Simulation summary

G0W0 from r2SCAN run on orthorhombic SnGeO4 (Cmmm) finished: holes' onset of fast impact ionisation by G0W0 = 8.2 eV, lifetime of electrons 15 eV above the conduction bottom by G0W0 = 6.59 fs, calculated band gap by G0W0, as the ionisation rates use it = 3.50 eV